Calculated properties

- Hf2NH [No. 164]: GGA-PBEsol shear modulus 144 GPa, Young's modulus 352 GPa
- CdI2-type GeI2 [P-3m1]: r2SCAN+rVV10 shear modulus 11 GPa, Young's modulus 27 GPa